InGaPSb(11-20) surface (space group R3m, rhombohedral), slab thickness = 4.2 Å / optB88-vdW (remark: doubtful: it includes the strain energy of another functional's geometry) / surface energy σ: 0.4 J m⁻²
CdZn₄S₃Se₂ (space group Cm, monoclinic) / vdW-DF-cx / calculated largest eigenvalue gap in the neighborhood of the Fermi level: 1.426 eV / calculated highest occupied to lowest unoccupied eigenvalue gap: 1.426 eV
CaZn₂P₂ (space group P-3m1, trigonal), Ca_Zn (q = 0), 30-atom supercell, referenced to the pure elements / revPBE+D3 (remark: doubtful: it includes the strain energy of another functional's geometry) / formation energy: -0.3 eV
Mn₂IrGe(110) surface (space group F-43m, cubic), slab thickness = 4.1 Å / DFT (r2SCAN) / net magnetization: 2.1 μB per atom